HfSnS₄ (P3̄m1, No. 164) by PBE+D3(BJ) (remark: without LO-TO splitting) -> top optical phonon 356 cm-1
B2 YRh, at 4 GPa by PBE -> lattice constant a 3.395 Å, density 8.139 g/cm³, mean distance to the nearest neighbour 2.940 Å, shortest distance from Y to its first shell of neighbours 2.940 Å, longest distance from Y to its first shell of neighbours 2.940 Å, change in volume -3.366 %; vs expt.: YRh (CsCl type, Pm-3m) at ambient pressure: a = 3.41 Å (298 K)